First-principles data

Task: estimate the HSE result for interstitial Au in α-quartz SiO2 (P3221) (net spin 1 μB at charge 0 and 0 μB at charge -1, in a metastable form at charge -1) (remark: one charge is never the lowest (negative U)).
Answer: total mass-weighted distortion ΔQ (0/-1) 2.80 amu^½ Å and largest atom displacement on changing charge state, 0/-1 0.25 angstrom

Task: estimate the HSE result for oxygen vacancy (V_O) in the vicinity of the GeO<sub>2</sub>/Ge(001) interface (within a-GeO<sub>2</sub>, 4.9 Å beyond interface 2, first shell of 2 Ge) (remark: one site in one model; one charge is only metastable; not converged with the cell's size; this method missed its lab check; includes rebonding).
Answer: mass-weighted distortion ΔQ (+2/0) 15.3 amu^½ Å

Q: What does HISS give for W on Si's site in diamond cubic Si (Fd-3m) (net spin 2 μB at charge 0 and 1 μB at charge -1)?
A: The total mass-weighted distortion ΔQ (0/-1) is 0.60 amu^½ Å and the largest atom displacement on changing charge state, 0/-1 is 0.04 angstrom.

Q: What does r²SCAN give for Be<sub>C</sub> in 4H-carborundum (P6<sub>3</sub>mc) (C(k) site, total magnetization 3 μ_B (q = +1) and 2 μ_B (q = 0)) (remark: one charge is never the lowest (negative U); the same atoms are lower as another defect; the spin is unsure)?
A: The total mass-weighted distortion ΔQ (+1/0) is 1.10 amu^½ Å and the largest atom displacement on changing charge state, +1/0 is 0.12 angstrom.

Q: What does HSE give for Co<sub>i</sub> in monoclinic hafnium(IV) oxide (net magnetization 2 μB (q = +1), 1 μB (q = 0), metastable geometry for q = +1)?
A: The total mass-weighted distortion ΔQ (+1/0) is 4.45 amu^½ Å and the largest atom displacement on changing charge state, +1/0 is 0.28 angstrom.

Task: estimate the DD-r2SCAN result for Cu<sub>Hf</sub> in ordered Hf<sub>0.5</sub>Zr<sub>0.5</sub>O<sub>2</sub> (Pc) (M<sub>tot</sub> = 1 μ_B at q = -2, M<sub>tot</sub> = 0 μ_B at q = -3).
Answer: total mass-weighted distortion ΔQ (-2/-3) 3.96 amu^½ Å and largest atom displacement on changing charge state, -2/-3 0.42 angstrom

Q: What does r²SCAN give for N on O's site in β-Ga2O3 (C2/m) (on the O site with 3 Ga neighbours at a mean 1.91 Å, net spin 0 μB at charge +3 and 1 μB at charge +2, in a metastable form at charge +3) (remark: one charge is never the lowest (negative U); a lower electronic state was found; one charge would lose its carrier to a band)?
A: The total mass-weighted distortion ΔQ (+3/+2) is 2.84 amu^½ Å and the largest atom displacement on changing charge state, +3/+2 is 0.21 angstrom.

Task: estimate the HISS result for C<sub>i</sub> in 2H-aluminium nitride (net magnetization 1 μB (q = -1), 0 μB (q = -2), metastable geometry for q = -1).
Answer: total mass-weighted distortion ΔQ (-1/-2) 1.29 amu^½ Å and largest atom displacement on changing charge state, -1/-2 0.12 angstrom

Q: What does DD-r2SCAN give for Ag<sub>Ga</sub> in wurtzite gallium mononitride (M<sub>tot</sub> = 3 μ_B at q = +1, M<sub>tot</sub> = 2 μ_B at q = 0)?
A: The total mass-weighted distortion ΔQ (+1/0) is 1.30 amu^½ Å and the largest atom displacement on changing charge state, +1/0 is 0.07 angstrom.

Q: What does DD-r2SCAN give for W<sub>In</sub> in InGaZnO<sub>4</sub> (indium gallium zinc oxide) (P2/m) (ordered cation arrangement, at the In site with 6 O nearest neighbours, mean distance 2.19 Å, net magnetization 1 μB in charge state +2 and 2 μB in charge state +1)?
A: The total mass-weighted distortion ΔQ (+2/+1) is 1.87 amu^½ Å and the largest atom displacement on changing charge state, +2/+1 is 0.13 angstrom.

Q: What does HISS give for Sb on Si's site in beta-Si3N4 (P63/m) (net spin 1 μB at charge -2 and 0 μB at charge -3) (remark: it has rearranged away from the named sites)?
A: The total mass-weighted distortion ΔQ (-2/-3) is 4.21 amu^½ Å and the largest atom displacement on changing charge state, -2/-3 is 0.70 angstrom.

Task: estimate the HSE result for C<sub>i</sub> in sapphire (aluminum(III) oxide) (net magnetization 0 μB (q = +4), 1 μB (q = +3), metastable geometry for q = +4) (remark: the same atoms are lower as another defect; an unsure charge correction).
Answer: total mass-weighted distortion ΔQ (+4/+3) 1.79 amu^½ Å and largest atom displacement on changing charge state, +4/+3 0.28 angstrom

Task: estimate the HSE result for H_i at the a-SiO<sub>2</sub>/a-InGaZnO<sub>4</sub> interface (model no. 2) (distance to interface 2 = 3.5 Å, in a-InGaZnO<sub>4</sub>, CN(O) = 1 at q = +1, CN(Ga) = 1 and CN(In) = 1 at q = -1) (remark: one site in one model; one charge is only metastable; not converged with the cell's size; its depth differs with its charge; this method missed its lab check; includes rebonding).
Answer: mass-weighted distortion ΔQ (+1/-1) 15.5 amu^½ Å

Q: What does DD-r2SCAN give for Co<sub>Al</sub> in B3 aluminium arsenide (M<sub>tot</sub> = 2 μ_B at q = 0, M<sub>tot</sub> = 3 μ_B at q = -1)?
A: The total mass-weighted distortion ΔQ (0/-1) is 1.40 amu^½ Å and the largest atom displacement on changing charge state, 0/-1 is 0.07 angstrom.

Q: What does HSE give for Mo<sub>In</sub> in bixbyite diindium trioxide (In site in a shell of 6 O, mean radius 2.19 Å, charge states +2 and +1 with net moments of 1 μB and 2 μB respectively, the +2 state being metastable)?
A: The total mass-weighted distortion ΔQ (+2/+1) is 1.42 amu^½ Å and the largest atom displacement on changing charge state, +2/+1 is 0.13 angstrom.

Q: What does r²SCAN give for Os<sub>Zr</sub> in m-zirconium(IV) oxide (M<sub>tot</sub> = 1 μ_B at q = -1, M<sub>tot</sub> = 0 μ_B at q = -2)?
A: The total mass-weighted distortion ΔQ (-1/-2) is 4.19 amu^½ Å and the largest atom displacement on changing charge state, -1/-2 is 0.25 angstrom.